Computed values

With GGA-PBEsol, we obtain for Ni2CuAl (P4/mmm) a c13 of 165.2 GPa, a c33 of 239.3 GPa, a c44 of 142.8 GPa, a ħω_p (directional average) of 3.917 eV, an in-plane Drude plasma frequency of 3.400 eV and an intraband plasma energy for polarisation parallel to the c axis of 4.787 eV.

With TM, we obtain for Sn2GePb5 (R3m) (remark: doubtful: it includes the strain energy of another functional's geometry) an enthalpy of formation of 0.35 eV/atom.

With r2SCAN+D3(BJ)-ATM, we obtain for CaPd3Ge (P4mm) an enthalpy of formation of -0.70 eV/atom.

Calculations on BeCdSi2P4 (I-4) with PET-MAD-S 1.6 (machine-learned potential) yield a lowest zone-center optical phonon frequency (negative if imaginary) of 106.2 1/cm, a lattice thermal conductivity at room temperature, averaged over x, y and z of 19.34 W/(m K), a basal-plane (⊥ c) lattice thermal conductivity at room temperature of 20.41 W/(m K), a c-axis lattice thermal conductivity at room temperature of 17.19 W/(m K) and an average κ_L at room temperature (isotopically pure) of 20.17 W/(m K).

With r²SCAN, we obtain for ZrSi2C3 (Imm2) (-2.4% biaxial strain in the (100) plane) a theoretical energy band gap of 0.42 eV.

With GGA-PBEsol, we obtain for CoNi2Si6 (P-3m1) an electronic density of states near the Fermi level (within about 0.2 eV) of 0.172 states/eV per atom.

With HSE, we obtain for Rb2ZnGeSe4 (I-42m) (-3% biaxial strain in the (100) plane, other dimensions held) a theoretical energy band gap of 2.62 eV.

With r²SCAN, we obtain for ZnInGaHfN4 (Pm) a cell volume per atom of 13.5 Å3/atom.

With r²SCAN, we obtain for Al4AsSbBi2 (P2/m) (at 1.5 GPa) a cell volume per atom of 22.9 Å3/atom.

Calculations on full-Heusler NbFe2Al (Fm-3m) (-1% biaxial strain in the (110) plane) with GGA-PBEsol yield a cell volume per atom of 12.3 Å3/atom.

Calculations on CuAu-I-type MnPd (+3% uniaxial strain along [001], other dimensions held) with v2-sregTM yield a magnetic moment of 0.00 Bohr magnetons per atom.

With rev-vdW-DF2, we obtain for SrH2SeS (P3m1) a max. Γ phonon freq. (computed cell) of 2559 1/cm and a ΔH_mix relative to SrH2S2 (P-3m1) and SrH2Se2 (P-3m1) of 1.353 meV/atom.

Calculations on rubidium iodate (RbIO3) (Pmn21) (on the lattice of CsIO3) with HSE yield a mean nearest-neighbor separation of 2.057 Å and a mean bond length between the Rb site and its 12 nearest neighbours of 3.401 Å.

With PET-MAD-S 1.6 (machine-learned potential), we obtain for Ta4MoC4 (I4/m) an arithmetic mean of the Voigt and Reuss shear moduli of 109.4 GPa, a VRH Young's modulus of 285.1 GPa, a c11 of 433.7 GPa, a c12 of 191.6 GPa, a c13 of 97.26 GPa and a c33 of 531.8 GPa.

With HSE, we obtain for Zr3Ga (Pmmn) a cell volume per atom of 21.0 Å3/atom.

Calculations on TlInS (Cmcm) (-2.4% biaxial strain in the (001) plane, other dimensions held) with r²SCAN (remark: without LO-TO splitting) yield a highest-frequency Γ mode without LO–TO splitting of 224 1/cm.

With SevenNet-l3i5 (machine-learned potential), we obtain for VPd5 (Cmmm) an arithmetic mean of the Voigt and Reuss shear moduli of 49.28 GPa, a VRH Young's modulus of 133.4 GPa, a Poisson's ratio (Voigt–Reuss–Hill average) of 0.354, a polycrystalline P-wave velocity of 4.506 km s⁻¹, a shear sound speed (polycrystalline) of 2.142 km s⁻¹ and a Debye characteristic temperature from elastic data of 290.7 K.

Calculations on Al5P2As2Sb (I-4m2) with GGA-PBEsol yield a Debye characteristic temperature from elastic data of 394.9 K.

Calculations on SrCa5S2Se4 (C2/m) with revTPSS (remark: doubtful: it includes the strain energy of another functional's geometry) yield an enthalpy of formation of -2.18 eV/atom.

Calculations on Na2POF5 (Imm2) with HSE yield a theoretical energy band gap of 6.51 eV.

Calculations on Hg3PClI2 (Pm) with SCAN+rVV10 yield an enthalpy of formation of -0.40 eV/atom.

With r²SCAN, we obtain for Mg2La2Pd (I4/mmm) an electronic density of states near the Fermi level (within about 0.2 eV) of 0.818 states/eV per atom.

Calculations on NbIrPb (F-43m) with PET-OMAD-S (machine-learned potential) (remark: without LO-TO splitting) yield a highest-frequency Γ mode without LO–TO splitting of 175 1/cm.

Calculations on SrY3Zn2 (P4/mmm) (on the lattice of SrCa3Zn2) with r²SCAN yield a mean nearest-neighbor separation of 3.257 Å and an average first-shell bond length around the Y site of 3.300 Å.